Calculated properties

Ta3Mo5 [Fmmm], on the lattice of W3Mo5 by r²SCAN => electron-phonon coupling constant λ 0.250, electron MFP at room temperature 18.85 nm